First-principles data

According to HSE06, a lanthanum substitutional on hafnium paired with a zirconium substitutional on hafnium (La_Hf–Zr_Hf) in baddeleyite-type hafnium oxide (charge +2, spin 3/2, about C1 symmetry, nucleus: O with 2 Hf at 2.05 to 2.11 Å, 1 O at 2.10 Å and 1 La at 2.34 Å, 6.03 Å from the atom with the most spin) has a net p spin on the atom (in its PAW sphere) of 0.425 electrons.
According to HSE06, F on O's site next to a vacancy of O in theta-Al2O3 (C2/m) (charge 0, spin 1/2, on the O site with 3 Al at a mean 1.83 Å and the O site with 3 Al at a mean 1.79 Å, about C1 symmetry, nucleus: O with 3 Al at 1.75 to 1.89 Å, 3.09 Å from the atom with the most spin) has a net p spin on the atom (in its PAW sphere) of 0.021 electrons.
According to HSE06, an yttrium substitutional on zirconium paired with an oxygen vacancy (Y_Zr–V_O) in ordered Hf0.5Zr0.5O2 (Pc, #7) (polar orthorhombic phase, Hf and Zr in alternate (001) planes, charge +2, spin 1/2, on the O site with 1 Hf and 2 Zr at a mean 2.11 Å, about C1 symmetry, nucleus: O with 2 Hf at 2.06 to 2.34 Å, 1 Zr at 2.18 Å and 1 O at 2.30 Å, 2.3 Å from the atom with the most spin) has a net p spin on the atom (in its PAW sphere) of 0.326 electrons.
According to HSE06, C on Si's site next to interstitial Li in alpha-quartz SiO2 (P3221) (charge 0, spin 1/2, about C1 symmetry, nucleus: Li with 4 O at 1.70 to 2.26 Å, part of the defect, 2.87 Å from the atom with the most spin) has a net p spin on the atom (in its PAW sphere) of 0.001 electrons.
According to HSE06, a germanium substitutional on yttrium paired with a silicon substitutional on yttrium (Ge_Y–Si_Y) in cubic yttrium oxide (Ia-3, #206) (charge +1, spin 1/2, on the Y site with 6 O at a mean 2.28 Å and the Y site with 6 O at a mean 2.28 Å, about C1 symmetry, nucleus: O with 1 Ge at 1.82 Å and 2 Y at 2.24 to 2.30 Å, 1.82 Å from the atom with the most spin) (remark: this charge is never the stable one) has a net p spin on the atom (in its PAW sphere) of 0.074 electrons.
At the HSE06 level, an yttrium substitutional on zirconium (Y_Zr) in monoclinic zirconia (P21/c, #14) (charge 0, spin 1/2, about C1 symmetry, nucleus: O with 2 Zr at 2.00 to 2.12 Å and 1 Y at 2.17 Å, 2.89 Å from the atom with the most spin) (remark: a lower, rearranged state exists) shows a net p spin on the atom (in its PAW sphere) of 0.027 electrons.
At the HSE06 level, C on B's site next to interstitial H in BN (F-43m) (charge -1, spin 1/2, about Cs symmetry, nucleus: N with 1 C at 1.44 Å and 3 B at 1.53 to 1.61 Å, 1.44 Å from the atom with the most spin, mean of 2 alike) (remark: this charge is never the stable one) shows a net p spin on the atom (in its PAW sphere) of 0.008 electrons.
According to HSE06, a silicon substitutional on gallium paired with interstitial nitrogen (Si_Ga–N_i) in gallium nitride (charge +1, spin 1/2, about Cs symmetry, nucleus: N with 4 Ga at 1.92 to 1.95 Å, 2.85 Å from the atom with the most spin, mean of 2 alike) has a net p spin on the atom (in its PAW sphere) of 0.015 electrons.
According to HSE06, a fluorine substitutional on oxygen paired with an oxygen vacancy (F_O–V_O) in rutile germanium dioxide (charge 0, spin 1/2, about C2v symmetry, nucleus: O with 3 Ge at 1.87 to 1.98 Å, 1.98 Å from the atom with the most spin, mean of 2 alike) has a net p spin on the atom (in its PAW sphere) of 0.008 electrons.